DFT results

With GFN1-xTB (tight binding), we obtain for B2NP (P3m1) (-0.5% uniaxial strain along [1-100]) (remark: without LO-TO splitting) a highest zone-center phonon of 940 cm⁻¹.
With MACE-MPA-0 (machine-learned potential), we obtain for α-W2C (No. 164) (+0.8% biaxial strain parallel to (0001)) (remark: without LO-TO splitting) a highest zone-center phonon of 478 cm⁻¹.
With SevenNet-l3i5 (machine-learned potential), we obtain for trigonal Cd1 Mg1 Te4 Zn2 (No. 156) (remark: without LO-TO splitting) a highest zone-center phonon of 245 cm⁻¹.
Calculations on Ga2AlSb3 (I-4m2) (-3% biaxial strain in the (001) plane) with MACE-MPA-0 (machine-learned potential) (remark: without LO-TO splitting) yield a highest zone-center phonon of 301 cm⁻¹.
Calculations on tetragonal Rh1 Y2 Zn1 (No. 123) (+1.5% biaxial strain parallel to (001)) with PBE (remark: without LO-TO splitting) yield a highest zone-center phonon of 182 cm⁻¹.
Calculations on rhombohedral N1 Sr2 (No. 166) (+0.8% uniaxial strain parallel to [0001]) with PET-OMAD-S (machine-learned potential) (remark: without LO-TO splitting) yield a highest zone-center phonon of 350 cm⁻¹.
With MACE-MPA-0 (machine-learned potential), we obtain for rhombohedral Al1 Cd1 Ga3 Mg1 Se8 (No. 160) (remark: without LO-TO splitting) a highest zone-center phonon of 293 cm⁻¹.
Calculations on In (P63/mmc) with r2SCAN (remark: without LO-TO splitting) yield a highest zone-center phonon of 107 cm⁻¹.
Calculations on rhombohedral Ga1 In1 S3 (No. 161) with r2SCAN (remark: without LO-TO splitting) yield a highest zone-center phonon of 355 cm⁻¹.
Calculations on monoclinic Ba1 I1 P1 (No. 9) with SevenNet-l3i5 (machine-learned potential) (remark: without LO-TO splitting) yield a highest zone-center phonon of 173 cm⁻¹.
With r2SCAN+D3(BJ), we obtain for tetragonal As1 F5 (No. 87) (remark: without LO-TO splitting) a highest zone-center phonon of 774 cm⁻¹.
With SevenNet-l3i5 (machine-learned potential), we obtain for monoclinic Ru1 S1 Te1 (No. 8) (remark: without LO-TO splitting) a highest zone-center phonon of 346 cm⁻¹.